Calculated properties

compound & case & method & remark & result \\
\hline
Al substituting for Si at the coincidence interface of tetragonal WSi2(110) with N-terminated TiN(111) & one solute atom per 0.71 nm², matched at 4:9 surface cells, rotated by 0.2°, TiN strained by 1.2% and 0.4% & PBEsol & not checked against measurements; an idealized interface, with no sites tried inside the TiN & segregation energy from a substitutional site in bulk WSi2 (negative if bound) (most stable site) -0.66 eV \\
Cu_Si substitutional defect at the (114) symmetric [1-10]-tilt grain boundary in C11b WSi2 & substituting for Si 0.2 Å from the boundary plane, one solute atom per 0.82 nm² & r2SCAN & not checked against measurements & segregation energy from a substitutional site in bulk WSi2 (negative if bound) -0.94 eV \\